Computed values

| Formula | Space group | Functional | Result |
|---|---|---|---|
| LuNi5 | P6/mmm | DFT-r2SCAN | interband imaginary permittivity ε″ at 3 eV 12; interband imaginary permittivity ε″ at 5 eV 6.6 |
| La3Pt4Ge2 | C2/m | DFT-r2SCAN | interband imaginary permittivity ε″ at 0.5 eV 76; interband imaginary permittivity ε″ at 0.75 eV 53; interband imaginary permittivity ε″ at 1 eV 35; interband imaginary permittivity ε″ at 1.25 eV 26; interband imaginary permittivity ε″ at 1.5 eV 23; interband imaginary permittivity ε″ at 2 eV 13 |
| Fe3Rh4Zn | Pmmm | DFT-r2SCAN | interband imaginary permittivity ε″ at 3 eV 21; interband imaginary permittivity ε″ at 5 eV 6.1 |
| ordered Tl3Te1.5S0.5 | C2/m | r²SCAN+rVV10 | interband imaginary permittivity ε″ at 0.5 eV 1.7; interband imaginary permittivity ε″ at 0.75 eV 7.2; interband imaginary permittivity ε″ at 1 eV 7.1; interband imaginary permittivity ε″ at 1.25 eV 8.9; interband imaginary permittivity ε″ at 1.5 eV 12; interband imaginary permittivity ε″ at 2 eV 19 |
| Ti3Pt2In3 | P-62m | DFT-r2SCAN | interband imaginary permittivity ε″ at 3 eV 14; interband imaginary permittivity ε″ at 5 eV 12 |
| La3GaSn6 | Cmmm | DFT-r2SCAN | interband imaginary permittivity ε″ at 3 eV 14; interband imaginary permittivity ε″ at 5 eV 8.5 |
| HfRhIrGa | I-4m2 | DFT-r2SCAN | interband imaginary permittivity ε″ at 3 eV 18; interband imaginary permittivity ε″ at 5 eV 14 |
| SrPdZn2 | R3m | DFT-r2SCAN | interband imaginary permittivity ε″ at 3 eV 4.7; interband imaginary permittivity ε″ at 5 eV 3.6 |
| LuCoGa5 | P4/mmm | DFT-r2SCAN | interband imaginary permittivity ε″ at 3 eV 23; interband imaginary permittivity ε″ at 5 eV 8.2 |
| Mg2TiIn4 | I4/mmm | DFT-r2SCAN | interband imaginary permittivity ε″ at 3 eV 18; interband imaginary permittivity ε″ at 5 eV 5.3 |
| LaCu5Au7 | Imm2 | DFT-r2SCAN | interband imaginary permittivity ε″ at 0.5 eV 116; interband imaginary permittivity ε″ at 0.75 eV 76; interband imaginary permittivity ε″ at 1 eV 56; interband imaginary permittivity ε″ at 1.25 eV 31; interband imaginary permittivity ε″ at 1.5 eV 22; interband imaginary permittivity ε″ at 2 eV 13 |
| Zr6CoPd2 | P-62m | DFT-r2SCAN | interband imaginary permittivity ε″ at 3 eV 15; interband imaginary permittivity ε″ at 5 eV 9.3 |